Calculated properties

| Compound | System | Theory | Remark | Result |
|---|---|---|---|---|
| splitting of surface-bound HCHO into surface-bound CH2 and one O adatom on Mo(110) with C6H5C2H5 preadsorbed at an areal density of 1.7 nm⁻² | 1.75 nm² cell, PhEt: ethylbenzene | r²SCAN+rVV10//rev-vdW-DF2 | the same calculation in rev-vdW-DF2 missed its lab check on clean surfaces' barriers; the search may have missed a lower arrangement of the layer; the clean surface's cell may differ in width | energy of the transition state less that on the clean surface, both relative to the gas 0.03 eV |
| PF3 adsorbed on Ni/Si-terminated NiSi(010) (axes b < a < c) | - | detailed balance with unit sticking on optB88-vdW//rev-vdW-DF2 | the same calculation in rev-vdW-DF2 missed its lab check on binding energies | log10 of the desorption rate constant in s⁻¹ (200 °C) 6.3; log10 of the desorption rate constant in s⁻¹ (300 °C) 8.0; log10 of the desorption rate constant in s⁻¹ (400 °C) 9.1 |
| interstitial Zn near the interface of amorphous SiO2 on amorphous InGaZnO4 (model 2) | 6.6 Å into the amorphous InGaZnO4 from interface 2, bonded to 4 O at charge +2 | TASK | one site in one model; shallow levels aren't counted; includes a wider rearrangement of the stack; the defect moves or rebonds away from this site | stable charge across the gap of amorphous InGaZnO4 2 e |
| HfO2, tetragonal, S.G. P42/nmc, cation sites 6.25% Y and 6.25% V | zero pressure, one Hf28Y2V2O64 SQS | r²SCAN+rVV10 | the tetragonal cell is distorted, and is tetragonal only on average | effective coordination number of O 3.0; mean bond length of O 2.086 Å |